First-principles data

intermetallic RuNiAl2 (Cmmm, orthorhombic); DFT (r2SCAN); D(E) averaged from about 0.2 eV below to about 0.2 eV above E_F: 0.222 states/eV per atom
ordered Ge0.5Si0.5Sb (R3m, rhombohedral); PBE+D3(BJ) (remark: doubtful); D(E) averaged from about 0.2 eV below to about 0.2 eV above E_F: 0.091 states/eV per atom